First-principles data

Task: estimate the PBEsol result for zinc replacing copper (5-fold site) in SnCu2LaSb (Cmme) (1 in 12).
Answer: electronic density of states near the Fermi level (within about 0.4 eV) 0.271 states/eV per atom

Q: What does PBEsol give for In3BAs2Sb2 (010) (Cm) (8.4 Å film)?
A: The surface energy is 0.44 J/m².